Simulation summary

Q: What does revPBE give for a freestanding sheet of tungsten telluride WTe2?
A: The VBM depth below vacuum is 4.60 eV.

Q: What does TPSS give for a freestanding sheet of indium chloride InCl?
A: The VBM depth below vacuum is 5.17 eV.

Task: estimate the PW91 result for a freestanding sheet of copper aluminum telluride CuAlTe2.
Answer: VBM depth below vacuum 4.55 eV

Task: estimate the LAK result for a freestanding sheet of zirconium molybdenum oxide ZrMo2O8 (biaxially strained in plane by +1%).
Answer: VBM depth below vacuum 9.17 eV

Task: estimate the PBE result for a sheet of AgBr.
Answer: VBM depth below vacuum 6.30 eV

Task: estimate the LDA result for a freestanding sheet of BiSbGa2Te6 (remark: doubtful).
Answer: VBM depth below vacuum 4.97 eV

Task: estimate the MS2 result for a sheet of In2SeS (+2.4% biaxial strain in its plane) (remark: doubtful).
Answer: VBM depth below vacuum 6.33 eV

Task: estimate the PBE result for a freestanding sheet of HfTi3Se6S2 (in the HfSn3Se6S2 lattice).
Answer: VBM depth below vacuum 5.69 eV

Task: estimate the PBE result for a freestanding sheet of WMoS2Se2 (biaxially strained in plane by +1.6%).
Answer: VBM depth below vacuum 5.50 eV

Q: What does PBEsol give for a freestanding sheet of AlNbAs2Br2 (remark: doubtful)?
A: The VBM depth below vacuum is 5.42 eV.

Task: estimate the PBE0@PBE result for a freestanding sheet of Ge2BiSb3Te8 (remark: doubtful).
Answer: VBM depth below vacuum 5.09 eV

Task: estimate the PBE result for a freestanding sheet of manganese bromide MnBr2.
Answer: VBM depth below vacuum 6.04 eV

Q: What does HSEsol give for a sheet of ZrSnS4?
A: The VBM depth below vacuum is 7.27 eV.

Q: What does PBE give for a sheet of Bi2Se2Te (-0.75% biaxial strain in its plane)?
A: The VBM depth below vacuum is 5.93 eV.

Q: What does WC give for a freestanding sheet of ZrSSe (biaxially strained in plane by -1.5%)?
A: The VBM depth below vacuum is 5.63 eV.

Task: estimate the r2SCAN+rVV10 result for a freestanding sheet of WSeTe (remark: doubtful).
Answer: VBM depth below vacuum 5.50 eV

Q: What does HSE06@PBE give for a freestanding sheet of AsP?
A: The VBM depth below vacuum is 4.81 eV.

Task: estimate the r2SCAN result for a freestanding sheet of GeSc2Te4 (remark: doubtful: this method may have relaxed the cell to another structure than the given one).
Answer: VBM depth below vacuum 4.90 eV

Q: What does LDA give for a freestanding sheet of molybdenum telluride MoTe2 (uniaxially strained in-plane by +4.5%, normal to a shortest lattice vector)?
A: The VBM depth below vacuum is 5.15 eV.

Task: estimate the PBEsol result for a freestanding sheet of ordered Hf0.5Zr0.5Se2 (biaxially strained in plane by +1.6%).
Answer: VBM depth below vacuum 5.67 eV

Q: What does LDA give for a freestanding sheet of ordered GeSe0.5Te0.5?
A: The VBM depth below vacuum is 4.31 eV.

Q: What does HSE06@PBE give for a freestanding sheet of CaH2O2 (biaxially strained in plane by -3%)?
A: The VBM depth below vacuum is 6.31 eV.

Q: What does HSE06 give for a freestanding sheet of barium lead tin fluoride BaPbSn2F8 (biaxially strained in plane by +1.5%)?
A: The VBM depth below vacuum is 6.78 eV.

Q: What does r2SCAN give for a sheet of ZnSnBr6?
A: The VBM depth below vacuum is 7.55 eV.

Q: What does HSE06 give for a sheet of VS2 (+1% biaxial strain in its plane)?
A: The VBM depth below vacuum is 6.75 eV.

Q: What does PBE give for a freestanding sheet of Ga2Ge2S5 (in the Sc2Ge2S5 lattice)?
A: The VBM depth below vacuum is 5.54 eV.

Task: estimate the r2SCAN result for a sheet of WMoO6 (+1.6% biaxial strain in its plane) (remark: doubtful).
Answer: VBM depth below vacuum 8.68 eV

Task: estimate the HSE06@PBE result for a freestanding sheet of silver indium iodide AgInI2 (uniaxial Δa/a0 = +1.6%, with a the shortest lattice vector).
Answer: VBM depth below vacuum 6.00 eV

Q: What does vdW-DF-C09 give for a sheet of In2SbI (remark: doubtful)?
A: The VBM depth below vacuum is 3.48 eV.

Task: estimate the PBE result for a freestanding sheet of Re2MoS5Se (remark: doubtful).
Answer: VBM depth below vacuum 4.71 eV

Task: estimate the HSE06@PBE result for a freestanding sheet of ordered Cd0.25Mg0.75O (remark: doubtful).
Answer: VBM depth below vacuum 5.99 eV

Task: estimate the r2SCAN result for a freestanding sheet of platinum selenide PtSe2.
Answer: VBM depth below vacuum 5.96 eV